First-principles data

Calculations on Y3PTe2(131) surface in C2/m, monoclinic (top layer Y, then YPTe2) with r²SCAN+rVV10 yield a work function Φ of 3.00 eV. With DFT-r2SCAN, we obtain for beta-cobalt monoaluminide(111) surface (top layer half a plane of Co, then Al) a work function Φ of 4.43 eV. Calculations on La4PtAu3(010) surface in Pmm2, orthorhombic (top layer La2PtAu, then La2Au2) with DFT-r2SCAN yield a work function Φ of 2.92 eV. Calculations on LaFe4Al8(110) surface in I4/mmm, tetragonal (top layer LaFe2, then 2 Al) with DFT-r2SCAN yield a work function Φ of 3.08 eV. Calculations on ζ-CoZn13(001) surface (top layer half a plane of Zn, then Zn and Zn) with DFT-r2SCAN yield a work function Φ of 4.04 eV. Calculations on Mg3MnNi2(100) surface in Fd-3m, cubic (top layer 2 Ni, then Mg) with DFT-r2SCAN yield a work function Φ of 3.95 eV. With DFT-r2SCAN, we obtain for Zr5AlSb3(0001) surface in P63/mcm, hexagonal (top layer Zr2Al, then Zr3Sb3) a work function Φ of 3.36 eV. Calculations on the (100) surface of FeCoP in Pnma (ending in Fe over Co) with DFT-r2SCAN yield a work function Φ of 4.08 eV.